DFT results

Task: estimate the rev-vdW-DF2 result for platinum cluster (n = 3) on a bare monoclinic-phase HfO2(-111) substrate (lowest form found, unreacted with the surface) (remark: the same calculation in r2SCAN+rVV10 missed its lab check; the program warned about an electronic state).
Answer: per-atom atomization energy of the supported cluster, to free atoms and the bare surface 4.11 eV

Task: estimate the DFT (PBEsol) result for a 6-atom Pt cluster on bare θ-TaN(0001), ending in Ta (lowest form found, unreacted with the surface) (remark: the same calculation in r2SCAN+rVV10 missed its lab check; a larger cell may hold a lower, longer shape; the program warned about an electronic state).
Answer: per-atom atomization energy of the supported cluster, to free atoms and the bare surface 7.67 eV

Q: What does HSE06+D3(BJ)//r2SCAN+rVV10 give for Ru2/MoS2 monolayer, freestanding, with 1 in 16 top S atoms vacant (lowest form found, unreacted with the surface) (remark: the same calculation in r2SCAN+rVV10 missed its lab check; the program warned about an electronic state)?
A: The per-atom atomization energy of the supported cluster, to free atoms and the bare surface is 4.09 eV.

Q: What does rev-vdW-DF2 give for a 2-atom Sn cluster on α-cristobalite SiO2(101) with 4.9 F per nm² (lowest form found, unreacted with the surface) (remark: the same calculation in r2SCAN+rVV10 missed its lab check; the program warned about an electronic state; the flat form isn't level)?
A: The per-atom atomization energy of the supported cluster, to free atoms and the bare surface is 1.45 eV.

Task: estimate the HSE06+D3(BJ)//r2SCAN+rVV10 result for Ag_6 on clean Si(100)-p(2×2) with buckled dimers (lowest form found, unreacted with the surface) (remark: the same calculation in r2SCAN+rVV10 missed its lab check; the program warned about an electronic state).
Answer: per-atom atomization energy of the supported cluster, to free atoms and the bare surface 2.79 eV and binding energy relative to separate adsorbed clusters of 4 and 2 atoms (positive if bound) 0.76 eV

Task: estimate the DFT (PBEsol) result for a 6-atom Nb cluster on Cu(111) (lowest form found, unreacted with the surface) (remark: the same calculation in r2SCAN+rVV10 missed its lab check; a larger cell may hold a lower, longer shape; the program warned about an electronic state).
Answer: per-atom atomization energy of the supported cluster, to free atoms and the bare surface 6.25 eV

Task: estimate the HSE06+D3(BJ)//r2SCAN+rVV10 result for Rh_2 on clean Ge(100)-p(2×2) with buckled dimers (lowest form found, including any reaction with the surface) (remark: the same calculation in r2SCAN+rVV10 missed its lab check; may include a change of the surface itself; an atom lies within the surface; it reacts with the surface, and a lower structure may well be missing).
Answer: per-atom atomization energy of the supported cluster, to free atoms and the bare surface 4.81 eV

Q: What does rev-vdW-DF2 give for Ni_4 on graphene (lowest form found, unreacted with the surface) (remark: the same calculation in r2SCAN+rVV10 missed its lab check; the program warned about an electronic state)?
A: The per-atom atomization energy of the supported cluster, to free atoms and the bare surface is 2.69 eV.